Computed values

We ran r2SCAN meta-GGA on tetragonal CaNiCuAs2 in I-4m2 and found that its principal component of the electric field gradient at the arsenic site is 16.7 ×10²¹ V/m², its As quadrupolar asymmetry parameter ηQ is 0.06, its As NQCC (absolute value) is 126 MHz and its As NQR frequency ν_NQR (highest line) is 62.9 MHz. When Pr2NdPmN4 in P2/m is calculated with r2SCAN meta-GGA, the conduction-band effective mass at 2° from [10−1] is 0.12 m0 and the conduction-band effective mass normal to that direction is 0.11 m0. When rhombohedral Tl2AtBr in R-3m is calculated with r²SCAN+rVV10, the electron effective mass is 0.28 m0. When tetragonal Hf3Co2Rh in P4/mmm is calculated with r2SCAN meta-GGA, the principal component of the electric field gradient at the cobalt site is 0.49 ×10²¹ V/m², the Co quadrupolar asymmetry parameter ηQ is 0.00, the Co NQCC (absolute value) is 5.01 MHz, the Co NQR frequency ν_NQR (highest line) is 1.07 MHz, the principal component of the electric field gradient at the rhodium site is -3.66 ×10²¹ V/m² and the Rh quadrupolar asymmetry parameter ηQ is 0.00.